With HSE06 on r2SCAN geometries, we obtain for an H atom (neighbours In at 1.79 Å (which has 4 O), In at 2.31 Å (5 O); nearest O at 2.82 and 2.83 Å) at an O vacancy holding two H (charge +2; as one H on metal and a hydroxyl; the missing O was bonded to 4 In; nearest metals In at 1.9 Å, In at 2.4 Å, In at 2.5 Å, In at 2.9 Å and Zn at 3.5 Å) in amorphous In-Zn oxide (In:Zn = 2:1) (remark: such values missed their lab check, which had only other elements; a learned potential made the glass) a nuclear quadrupole coupling constant C_Q of ²H of 0.062 MHz and an electric field gradient asymmetry parameter of 0.08.
With r2SCAN on HSE06 geometries, we obtain for the Mn$_{Ga}$–F$_{N}$ pair in wurtzite GaN (P6$_3$mc, No. 186) (charge +1, spin 5/2, about Cs symmetry, nucleus: Ga with 4 N at 1.90 to 1.97 Å, 3.2 Å from the atom with the most spin, mean of 2 alike) (remark: the isotropic part lacks core polarization; in a test radical the isotropic part was over 25% off the all-electron value) a ⁶⁹Ga isotropic hyperfine coupling of 13.3 MHz and an axial hyperfine coupling constant b of ⁶⁹Ga (with A∥ = a + 2b) of 0.74 MHz.
Calculations on thermal ALD of Ru on Ru(10$\bar{1}$1) using Ru(acac)2(CO)$_2$ and N$_2$H$_4$ (doses: 10 Pa for 2 s then 100 Pa for 10 s, with 5 s purges, acac: acetylacetonate) with a mean-field microkinetic model on optB88-vdW//rev-vdW-DF2 (worse than guessing on published processes) (remark: this model missed its lab check; the precursor already loosens a ligand as it lands; the model has no sink for the precursor's carbon, so any that stays limits growth; self-limited growth) yield a net Ru growth per cycle at 400 °C of 2.0 atoms/nm².
With HSE06 on r2SCAN geometries, we obtain for an In atom (bonded to 6 O; 3.57 Å from the defect) at an O vacancy (charge 0; the missing O was bonded to 3 In and 1 Ga; nearest metals Ga at 1.5 Å, In at 2.0 Å, In at 2.4 Å, In at 2.5 Å and Ga at 3.5 Å) in amorphous InGaO_x (In/Ga = 1/1) (remark: such values missed their lab check, which had only other elements; a learned potential made the glass) a ¹¹⁵In NQCC (C_Q) of 196 MHz.
With DD-RSH-CAM + a hydrogenic model with r2SCAN's band mass, we obtain for Cu$_{i}$ in rocksalt PbSe (remark: a lower state may be missing; spin-orbit coupling matters here, and is left out; less sure for a partly filled d or f shell; this method missed its lab check) a (+1/0) thermodynamic transition level above the valence band edge of 0.54 eV and a (+1/0) thermodynamic transition level below the conduction band edge of 0.00 eV.
With G0W0@ωB97X-D3(BJ)//ωB97X-D3(BJ), we obtain for gaseous CF3COMe (name: 1,1,1-trifluoroacetone) (remark: not checked against measurements) an ionization energy of occupied level 11, counted from the highest, degenerate levels grouped of 20.7 eV, an ionization energy of occupied level 12, counted from the highest, degenerate levels grouped of 21.5 eV, an ionization energy of occupied level 13, counted from the highest, degenerate levels grouped of 24.2 eV, an ionization energy of occupied level 14, counted from the highest, degenerate levels grouped of 25.6 eV, an ionization energy of occupied level 15, counted from the highest, degenerate levels grouped of 33.5 eV and an ionization energy of occupied level 16, counted from the highest, degenerate levels grouped of 38.7 eV.
With HSE06 ΔSCF on r2SCAN+rVV10 geometries, we obtain for a C atom (bonded to 3 H and C) of intact adsorbed EtSH on fluorinated w-ZnO(10$\bar{1}$0), 11.9 F nm⁻² (coverage 0.75 per nm²) (remark: its lab check passed, but had no case like this; the surface is metastable, as it has a lower form; a bond of the surface opens) an E$_B$(C 1s) (adsorbate-free surface E$_{vac}$ = 0, calibrated to one experimental line) of 291.53 eV.
Calculations on the reaction (O)2Ti(NMe2)2* + H2O → (O)2Ti(NMe2)(OH)* + HNMe2 (co-reactant's ligand exchange; following O-H* + Ti(NMe2)4 → O-Ti(NMe2)3* + HNMe2 and then O-H* + O-Ti(NMe2)3* → (O)2Ti(NMe2)2* + HNMe2; the grafted Ti is bonded to two O of the surface) on OH-terminated anatase TiO$_2$(001) with 4.7 terminal OH groups per nm² (1.28 nm² cell) with r2SCAN+rVV10 (remark: other bonds change too; the starting fragment isn't quite the equation's) yield a zero-point vibrational energy (ZPVE) correction to the barrier height, measured from the adsorbed state of -0.04 eV and a change in the pre-reaction adsorption energy on including ZPE of 0.11 eV.
Calculations on a Si vacancy near the relaxed Si$_{0.25}$Ge$_{0.75}$(001)/SiO$_2$ interface (8.0 Å into the Si0.25Ge0.75 from interface 1, at a site bonded to 3 Ge + 1 Si) with TASK (remark: one site in one model; one charge is only metastable; includes a wider rearrangement of the stack; the carrier is trapped on other atoms nearby; not converged with the cell's size; the same calculation in HSE06 missed its lab check) yield a thermodynamic charge transition level ε(+1/0) referenced to the Si$_{0.25}$Ge$_{0.75}$ valence band maximum of -0.21 eV.
Calculations on a Zn atom (bonded to 3 O; to 4 O without the defect; 3.52 Å from the defect) at an O vacancy with one H 6.0 Å away (charge -1; as H on metal; the missing O was bonded to 1 In and 2 Ga; the metals nearest to the vacant site are In at 2.0 Å, Zn at 2.3 Å, Ga at 2.5 Å, Ga at 3.0 Å and In at 3.1 Å) in amorphous In-Ga-Zn-O (In:Ga:Zn = 2:3:1) with HSE06 on r2SCAN geometries (remark: such values missed their lab check; a learned potential made the glass; it may ionize in a larger cell; metals trap two of the electrons, and in HSE06 such forms are almost never as stable as charge +1) yield a C_Q(⁶⁷Zn) of 56.2 MHz.
With r2SCAN+rVV10, we obtain for polar orthorhombic (Pca21) Hf$_{0.5}$Zr$_{0.5}$O$_2$ with Gd on 12.5% of the cation sites and compensating vacancies on 3.12% of the O sites (clamped to the polar phase's (111) plane at 0% biaxial strain, in its own lowest orientation, one quasi-random Hf14Zr14Gd4O62 cell) an average Bader charge of Gd of 2.21 e, an average Bader charge of Hf of 2.72 e, an average Bader charge of Zr of 2.68 e and an average Bader charge of O of -1.36 e.
Calculations on H elimination, SiH$_3$N(C(CH$_3$)(NCH$_3$))(CH$_3$)* → SiH$_2$N(C(CH$_3$)(NCH$_3$))(CH$_3$)* + H*, on Sc/Si-terminated ScSi(010) (c < a < b axis convention) with r2SCAN+rVV10//rev-vdW-DF2 (remark: the same calculation in rev-vdW-DF2 missed its lab check; it probably has a faster way to split) yield an activation energy (E$_a$) relative to the adsorbed reactant state of 0.37 eV and a transition-state energy relative to the gas-phase reactant of -2.12 eV.
With HISS, we obtain for substitutional Cl at the O site in amorphous Ga$_2$O$_3$ (at an O site originally bonded to Ga at 1.79 Å, Ga at 1.86 Å, Ga at 1.98 Å) (remark: a learned potential made the glass; not checked against measurements; one site in one model) a Fermi level, counted upwards from the conduction band minimum, at which the ion takes two electrons and parts into a neutral O vacancy and a distant ion (charge +1) of -0.59 eV.
Calculations on Sc on Si's site next to interstitial C in 4H-SiC (P63mc) (in its lowest form at each charge) with r2SCAN meta-GGA (remark: not checked against measurements) yield a lowest principal value of the force dipole tensor at defect charge q = 0 (positive when it dilates the crystal) of 9.8 eV, an intermediate eigenvalue of the elastic dipole tensor in charge state 0 (positive for lattice expansion) of 28.9 eV and a maximum eigenvalue of the elastic dipole tensor P$_{ij}$ for q = 0 (positive = expansive) of 45.2 eV.
Calculations on a free-standing (111) slab of polar orthorhombic (Pca21) Hf$_{0.5}$Zr$_{0.5}$O$_2$ with 6 cation layers (polar axis c, Hf and Zr in alternate planes, with 1 × (OH⁻ added on the positive face and H⁺ added on the negative face), doped with 2 Gd for Hf and 1 O vacancy per 45 Å² cell, dopants in the outermost cation layer at the polarization's positive face) with r2SCAN+rVV10 (remark: not checked against measurements; includes a lasting rearrangement of the host; sensitive to the arrangement of H; the k-mesh can miss a band edge; 4f levels left out) yield an ionization potential of the positively poled surface of 6.02 eV, an ionization potential of the negatively polarized surface of 6.28 eV, an electron affinity E$_{vac}$ − E$_C$ on the side with positive bound polarization charge of 1.62 eV, a P− surface electron affinity of 1.88 eV and a calculated band gap (counting any surface states) of 4.40 eV.
Calculations on the Zr$_{Hf}$–W$_{Hf}$ pair in monoclinic HfO$_2$ (charge 0, spin 1, about C1 symmetry, nucleus: Hf with 7 O at 2.04 to 2.24 Å, 3.4 Å from the atom with the most spin) with r2SCAN on HSE06 geometries (remark: hardly checked against measurements for such a metal; the isotropic part lacks core polarization) yield a ¹⁷⁷Hf Fermi contact hyperfine interaction of 6.02 MHz and a ¹⁷⁷Hf anisotropic hyperfine parameter b (A∥ = a + 2b) of 0.20 MHz.
Calculations on V_O in a-Ga-Zn-O (Ga:Zn = 1:5) (150-atom sample no. 6) with r2SCAN + transition-state theory (remark: a learned potential made the glass; not checked against measurements; corrected for the glass's own relaxation) yield an Arrhenius activation energy of the defect diffusivity (q = +2, 100–400 °C) of 1.58 eV and a log10 of the diffusion pre-exponential factor D$_0$ in cm²/s, charge state +2, 100 to 400 °C of 0.7.
Calculations on the aqueous conversion of [Cd(C2H8N2)2(H2O)2]²⁺ (distorted octahedral, singlet, ligand bound by 4 amine N) to [Cd(C2H8N2)2]²⁺ (tetrahedral, singlet, ligand bound by 4 amine N) (balanced by liquid water; ligand, in any protonation state: ethylenediamine) with PBE0-D3(BJ)/SMD//B3LYP-D4 with no outer waters (remark: not checked against measurements) yield a standard free energy change ΔG° at 25 °C of -4.0 kJ mol⁻¹.
Calculations on a C atom (bonded to O and Ru, and to 3 Co of the surface; one of 2 alike) of intact adsorbed tricarbonyl(1,3-cyclohexadiene)ruthenium on bare Co(0001) (coverage 1.19 per nm²) with RPBE ΔSCF on r2SCAN+rVV10 geometries (remark: not checked against measurements) yield a core-level C 1s binding-energy shift (relative to C bonded to O and Ru in gaseous Ru(chd)(CO)3, after adding the adsorbate-free surface's work function) of -2.69 eV.
Calculations on the Nb$_{W}$–N$_{S}$ pair in 2H-WS$_2$ (P6$_3$/mmc, No. 194) (2H polytype, at the measured lattice, charge 0, Cs symmetry, local vibrational mode: the 5th highest of 5, mostly of atoms other than the defect's N, in a phonon gap) with r2SCAN meta-GGA yield a kinetic energy distribution (KED) fraction for one niobium atom 2.04 Å from the defect's nitrogen of 0.43, a fraction of the mode's kinetic energy on a nearby W atom (larger contribution of 2 such atoms) of 0.08, a modal KE fraction (nearby W, lower value of 2) of 0.08, a greater of the fractional contributions to the mode kinetic energy from the 2 W neighbours 1.99 Å away from the N of the defect of 0.03 and a lesser of the fractional contributions to the mode kinetic energy from the 2 W neighbours 1.99 Å away from the N of the defect of 0.03.
Calculations on V_O near the Al$_2$O$_3$/In$_{0.5}$Ga$_{0.5}$As(001) interface (As-terminated In$_{0.5}$Ga$_{0.5}$As) (1.8 Å into the amorphous Al2O3 from interface 1, the upper As-terminated (001) face of In0.5Ga0.5As against Al2O3) with r2SCAN meta-GGA (remark: one site in one model; one charge is only metastable; the carrier is trapped on other atoms nearby; the same calculation in HSE06 missed its lab check) yield a thermodynamic charge transition level ε(+1/0) referenced to the In$_{0.5}$Ga$_{0.5}$As valence band maximum of -0.43 eV.
Calculations on the reaction HCOOH* → CHOH* + O* on Mo(110) precovered with 2.9 (CH3)3CN per nm² (1.75 nm² cell) with RPBE//rev-vdW-DF2 (remark: the reactant is unbound in this method, so this means little) yield an activation energy (E$_a$) relative to the adsorbed reactant state of 0.35 eV.
Calculations on the reaction Si-O + CH3OH → Si-OCH3 + H-O of one molecule with one Si-O bond in borophosphosilicate glass with three B and two P to 14 Si (modelled as Si28B6P4O75) (at the bond with the lowest transition state found) with rev-vdW-DF2 on r2SCAN+rVV10 geometries (remark: barely checked against measurements; the glass is a bond-switching model; probably about 0.2 eV too low, to judge by coupled cluster on molecules; a higher saddle may lie on the way) yield an energy barrier relative to the most stable pre-reaction complex at the bond of 0.60 eV.
Calculations on the V$_{O}$–Ca$_{Al}$ pair in α-Al$_2$O$_3$ (R$\bar{3}$c, No. 167) (charge 0, spin 1/2, about C1 symmetry, nucleus: Al with 5 O at 1.83 to 1.96 Å, with the most spin) with r2SCAN on HSE06 geometries (remark: the isotropic part lacks core polarization) yield a ²⁷Al isotropic hyperfine coupling constant of 248 MHz and a ²⁷Al anisotropic hyperfine constant b (A∥ = a + 2b) of 19.0 MHz.
With r2SCAN on HSE06 geometries, we obtain for the N$_{O}$–Li$_{Mg}$ pair in cubic MgO (Fm$\bar{3}$m, No. 225) (charge -1, spin 1/2, about C4v symmetry, nucleus: Mg with 5 O at 2.08 to 2.15 Å and 1 N at 2.10 Å, 2.1 Å from the atom with the most spin, mean of 4 alike) (remark: the isotropic part lacks core polarization) a ²⁵Mg Fermi contact term a$_{iso}$ of 3.76 MHz and an axial component b of the ²⁵Mg hyperfine tensor (A$_∥$ = A$_{iso}$ + 2b) of -0.15 MHz.
Calculations on the dissociation of adsorbed SiHCl$_3$ into adsorbed SiHCl$_2$ and Cl on CH$_2$CHCH$_2$-precovered Co/Si-terminated CoSi(100) (3.4 CH$_2$CHCH$_2$/nm²) (1.17 nm² cell) with rev-vdW-DF2 (remark: this method missed its lab check on clean surfaces' barriers; the barrier may be too high, as the path starts above the reactants' lowest state; the layer rearranges into a higher form than its reference, and a lower one may exist; the barrier may be too low, as DFT didn't follow the whole path) yield a transition-state energy relative to the gas-phase reactant of -0.14 eV and a change in apparent activation energy relative to the clean surface, both measured from the gas phase of 0.93 eV.
With RPBE, we obtain for boundary diffusion of Ca in fcc Rh along the Σ11 (113)[1$\bar{1}$0] symmetric tilt boundary (remark: the same calculation in r2SCAN missed its lab check) a Ca–V pair migration energy along [1$\bar{1}$0] (Rh sites) of 2.44 eV and a Ca–V pair migration energy along [33$\bar{2}$] (Rh sites) of 2.89 eV.
Calculations on CdTe (space group F-43m) doped with 4.5×10²⁰ cm⁻³ Cu occupying 3.12% of the Cd sublattice (periodic array of neutral dopants, at the undoped r2SCAN+rVV10 lattice, no spin-orbit coupling) with r2SCAN meta-GGA (remark: the same calculation in HSE06 missed its lab check) yield a calculated doping-induced band gap change between the host-like band edges of -0.102 eV.
Calculations on H$_{i}$ in diamond-cubic Ge (at the measured lattice, charge 0, spin 1/2, about D3d symmetry, nucleus: H with 2 Ge at 1.67 to 1.68 Å, part of the defect, 1.67 Å from the atom with the most spin) with PBEsol on HSE06 geometries (remark: this charge is never the stable one; probably depends on the cell's size) yield an isotropic ¹H HFCC a$_{iso}$ of -6.95 MHz, a ¹H anisotropic hyperfine constant b (A∥ = a + 2b) of 3.84 MHz and a Voronoi spin population of the atom of 0.029 electrons.
Calculations on O$_2$ on the clean TiO$_2$-terminated tetragonal SrTiO$_3$(001) surface (coverage 0.83 per nm², intact) with r2SCAN+rVV10 (remark: the real surface's reconstruction is left out) yield a minimum O-Ti distance between adsorbate O and surface Ti of 2.46 Å and a largest change in d(O–O) from the free to the adsorbed molecule of -0.001 Å.
Calculations on the short-circuited WN(0001)/Pca2_1-ZrO$_2$(001)/WN(0001) heterostructure with each electrode terminated by its W plane (8 cation planes thick, NiAs-type WN strained to fit the film, abrupt single-domain model, polarization counted from cubic fluorite) with LDA on r2SCAN+rVV10 geometries (remark: not checked against measurements; the electrode is strained by up to 6.8%) yield an out-of-plane electric field E$_z$ inside the film (negative if antiparallel to P) of 1.1 MV/cm.
With LAK with a full core hole on r2SCAN geometries, we obtain for an O atom (neighbours Ga at 1.87 Å (which has 4 O), In at 2.18 Å (6 O), In at 2.28 Å (6 O), In at 2.31 Å (6 O)) in amorphous In-Ga-Zn-O (In:Ga:Zn = 3:2:1) (defect-free, quenched sample 5, 1 eV broadening, energy scale calibrated to ZnO's measured peak) (remark: such values missed their lab check; a learned potential made the glass) an onset energy of the oxygen K-edge NEXAFS spectrum at the 0.25 Mb level of 532.21 eV, a spectral centroid E$_c$ of the oxygen K-edge absorption in the range 528 to 548 eV of 538.46 eV, a 1st peak energy in O K-XANES (of 2 peaks) of 534.0 eV and an O K-edge absorption peak energy (2nd of 2 peaks) of 538.3 eV.